First-principles data

BaMn₃As₃ (barium manganese arsenide) (P6₃/m, No. 176) | PBEsol | volume 18.9 Å³/atom